Calculated properties

orthorhombic Bi2Ba8AsP [Amm2, No. 38] / LDA (remark: doubtful: it includes the strain energy of another functional's geometry) / excess enthalpy over a mechanical mixture of Cmcm Ba4BiAs and Cmcm Ba4BiP: 0.020 meV atom⁻¹